Q: What does hybrid DFT (HSE06) give for interstitial Ni in zinc-blende GaP (space group F-43m)?
A: The shortest Ni–P separation, defect charge +1 is 2.25 Å.

Task: estimate the r²SCAN+rVV10 result for Ni(i) in InP.
Answer: shortest Ni–P separation, defect charge +1 2.28 Å